Compound	Space group	Method	Remark	Result
La$_3$TiAs$_5$	P6$_3$/mcm	DFT (r2SCAN)	-	spectral reflectance R(λ) at 450 nm 43 %; spectral reflectance R(λ) at 550 nm 44 %; spectral reflectance R(λ) at 633 nm 49 %; spectral reflectance R(λ) at 650 nm 49 %
Rb$_2$NiRhF$_6$	I4/mmm	hybrid DFT (HSE06)	-	maximum magnitude of the atomic-sphere moment μ(Ni) 1.74 Bohr magnetons; maximum magnitude of the atomic-sphere moment μ(Rh) 0.70 Bohr magnetons
LuIr2	Fd-3m	DFT (r2SCAN)	-	C$_{abs}$/V of a small sphere in water (400–700 nm) 11 μm²/μm³; C$_{abs}$/V of a small sphere in water (700–1350 nm) 3.3 μm²/μm³
Nb$_2$VAlB$_8$	P6/mmm	DFT (r2SCAN)	-	plasma frequency ω$_p$ 5.39 eV; rms electron group velocity at E$_F$ 5.96 ×10⁵ m/s; λ × ρ$_0$ 10.5 ×10⁻¹⁶ Ω m²; lowest Drude plasma frequency 4.90 eV; largest principal plasma frequency 5.62 eV; electrical resistivity times electron mean free path (ρ·λ) for transport along the best axis 9.42 ×10⁻¹⁶ Ω m²
distorted trirutile CrTa$_2$O$_6$	-	r2SCAN+U	-	avg. Bader vol. (Cr) 9.6 Å^3; avg. Bader vol. (Ta) 9.1 Å^3; avg. Bader vol. (O) 12.8 Å^3
SnGe$_6$Se$_8$	R$\bar{3}$	hybrid DFT (HSE06)	-	theoretical band gap E$_g$ 0.87 eV
CoRh$_2$Se$_6$	C2/m	DFT (r2SCAN)	-	net spin moment 0.00 μ_B/atom
NaMgCrF$_6$	P$\bar{3}$1c	r2SCAN+U shifted to the HSE06 gap	-	threshold energy for direct absorption of 1 per micrometer 6.12 eV; theoretical excess of the optical onset over the energy gap 0.07 eV; threshold energy for direct absorption of 10 per micrometer 8.46 eV; absorption coefficient at 589 nm from direct transitions 0.00 per μm; photovoltaic efficiency limit of a 0.5 μm film from direct optical transitions 0.0 %
RaTeSe$_2$	Pm	r2SCAN+rVV10	-	PDOS(E$_F$) of radium 6d orbitals per eV per atom of Ra 0.009; PDOS(E$_F$) of tellurium 5s orbitals per eV per atom of Te 0.006; PDOS(E$_F$) of tellurium 5p orbitals per eV per atom of Te 0.11; PDOS(E$_F$) of selenium 4p orbitals per eV per atom of Se 0.038
Rb$_2$HgZn$_2$Br$_6$	P$\bar{1}$	r2SCAN+rVV10	-	average volume per atom 34.1 Å³/atom
CsRh$_2$As$_2$	I4/mmm	DFT (r2SCAN)	-	4p-projected electron count per As site in the occupied bands 3.6; E$_F$-referenced center of mass of the occupied As 4p partial DOS -4.13 eV
C$_{12}$H$_{18}$N$_2$O$_3$S	P$\bar{1}$	r2SCAN+rVV10	-	mean Bader charge on carbon atoms 0.13 e; mean Bader charge on hydrogen atoms 0.12 e; mean Bader charge on oxygen atoms -1.36 e; mean Bader charge on nitrogen atoms -1.39 e; mean Bader charge on sulfur atoms 3.20 e
Na3LiPb3O8	R-3m	DFT (r2SCAN)	-	E$_{form}$ -1.35 eV atom⁻¹
Ni$_2$GaSeS$_2$	P1	DFT (r2SCAN)	-	shortest Ni–S bond length 2.19 Å; shortest Ga–S bond length 2.27 Å; shortest Ni–Se bond length 2.40 Å
KBeAcF6	P21/m	DFT (r2SCAN)	-	2p-projected electron count per F site in the occupied bands 5.6; occupied F 2p band centre relative to the VBM -1.13 eV
La$_2$MnO$_6$	C2/c	r2SCAN+U	-	m$_e$* (DOS) 9.3 m_e; effective conduction band density of states (300 K) 7.1e+20 cm^-3; E(next same-spin CB) − E(lowest CB) 0.00 eV; effective mass of holes 3.2 m_e; valence-band density-of-states effective mass 3.7 m_e; effective valence band density of states (300 K) 1.8e+20 cm^-3
Hf$_4$ZrCu	P4/mmm	DFT (r2SCAN)	metallic, and in good metals electrons carry most of the heat	electronic contribution to the thermal conductivity at 300 K (Wiedemann–Franz law) 11 W/mK; ratio of bulk to shear moduli (K/G) 2.24; speed of sound (longitudinal) 3.86 km/s; transverse speed of sound 2.04 km/s; mean acoustic wave velocity 2.28 km/s; Debye temperature 248 K; κ$_L$,min 0.59 W/mK
Zr$_2$PN	P6$_3$/mmc	DFT (r2SCAN)	-	⟨ε$_2$^inter⟩ (800–2500 nm) 39
La$_2$Zn$_2$N$_3$	C2/m	DFT (r2SCAN)	-	B$_0$ 128 GPa
Ni$_6$OF$_{11}$	Amm2	r2SCAN+U	-	E_above_hull 34 meV per atom; ρ$_{calc}$ 4.81 g/cc
alpha-YDS	P$\bar{1}$	DFT (r2SCAN)	-	elastic constant C$_{44}$ 32.7 GPa; elastic constant C$_{55}$ 59.0 GPa; elastic constant C$_{66}$ 56.9 GPa; elastic constant C$_{14}$ 0.3 GPa; elastic constant C$_{15}$ 20.7 GPa; elastic constant C$_{16}$ 8.2 GPa
K$_2$Pb$_4$Si$_8$O$_{21}$	P$\bar{1}$	DFT (r2SCAN)	-	potassium electric field gradient (V$_{zz}$) 1.91 ×10²¹ V/m²; EFG asymmetry parameter η at the K site 0.46; magnitude of e²qQ/h at the K site 2.78 MHz; highest NQR transition frequency for K 1.44 MHz
ZrCo$_3$Ga$_2$	P$\bar{3}$m1	DFT (r2SCAN)	-	mean Bader charge on zirconium atoms 1.44 e; mean Bader charge on cobalt atoms -0.52 e; mean Bader charge on gallium atoms 0.06 e
ZrPd3Au2	Cmmm	DFT (r2SCAN)	-	plasma frequency ω$_p$ 4.28 eV; rms electron group velocity at E$_F$ 6.11 ×10⁵ m/s; λ × ρ$_0$ 17.5 ×10⁻¹⁶ Ω m²; lowest Drude plasma frequency 2.92 eV; largest principal plasma frequency 5.11 eV; electrical resistivity times electron mean free path (ρ·λ) for transport along the best axis 12.2 ×10⁻¹⁶ Ω m²
CsCo2RhCl8	R-3	r2SCAN+U+rVV10 shifted to the HSE06 gap	-	long-wavelength index of refraction 1.96; high-frequency dielectric constant ε$_∞$ 3.84; real refractive index (589 nm) 2.05; long-wavelength birefringence 0.001; birefringence Δn at 589 nm 0.001; V-number 13
Sc$_2$HfCo$_9$	R$\bar{3}$m	DFT (r2SCAN)	-	mean Bader charge on scandium atoms 1.49 e; mean Bader charge on hafnium atoms 1.63 e; mean Bader charge on cobalt atoms -0.51 e
BaGa$_4$Ge$_3$	P4/mmm	DFT (r2SCAN)	-	spectral reflectance R(λ) at 450 nm 64 %; spectral reflectance R(λ) at 550 nm 61 %; spectral reflectance R(λ) at 633 nm 65 %; spectral reflectance R(λ) at 650 nm 66 %
NaB$_6$C$_6$N$_{12}$H$_{30}$I	R$\bar{3}$	r2SCAN+rVV10	-	shortest N–H bond length 1.02 Å; shortest C–N bond length 1.16 Å; shortest B–H bond length 1.21 Å; shortest Na–N bond length 2.43 Å; shortest H–I bond length 2.67 Å
ordered Hf$_{0.8}$Zr$_{0.2}$Zn	P4/mmm	DFT (r2SCAN)	-	E$_{form}$ -0.25 eV atom⁻¹
BaAm$_2$Si$_2$S$_8$	Cc	DFT (r2SCAN)	-	shortest Si–S bond length 2.11 Å; shortest Am–S bond length 2.77 Å; shortest Ba–S bond length 3.05 Å
CsNbV2O8	P21/m	hybrid DFT (HSE06)	-	theoretical E$_g$^dir 4.03 eV; theoretical energy gap including spin-orbit interaction 4.01 eV
Ba$_2$AuZn$_3$	Fmmm	DFT (r2SCAN)	-	DOS(E$_F$) 0.56 per eV per atom